formula, symmetry, system, method, average DOS within approximately ±0.4 eV of the Fermi level [states/eV per atom]
NiCu₆Al, P4/mmm, "silver substitutional on copper (next to 2 Al, 8 Cu and 2 Ni), 1 of 24 replaced", DFT (PBEsol), 0.381
Ti₂Nb₂CN₃, P4mm, "oxygen substitutional on nitrogen (site 3 of 3), 1 of 12 replaced", SG4, 0.441